| compound | symmetry | system | theory | remark | result |
|---|---|---|---|---|---|
| Bi₂Sb₂Te₃ | R-3m, no. 166 | (11-20)-oriented surface, 6.6 Å slab | LDA | - | E_vac − EF 4.7 eV |
| GePdTi | P-62m, no. 189 | Ag_Ge (next to 6 Pd and 3 Ti), sublattice concentration 1/9 | PBEsol | doubtful: the average over energy may be far from the value at the Fermi level itself, and can even change the other way | mean density of states in a window of roughly ±0.4 eV centred on EF 0.677 states/eV per atom |
| Al₁₂Cr | - | (001) surface slab, about 8 Å thick, with gallium in place of the outermost aluminum | r2SCAN | - | spin polarisation near the Fermi level 8.77 % |
| Au₄Ni₃ | I4/mmm, no. 139 | Ga_Au (13-fold site), sublattice concentration 1/20 | PBEsol | doubtful | spin polarisation near the Fermi level -20.92 % |